compound, space group, system, functional, remark, formation enthalpy [eV]
HfSiC₂, "P4̄m2, No. 115", "Liᵢ×, 32-atom supercell, referenced to the pure elements", DFT-r2SCAN, doubtful, -0.02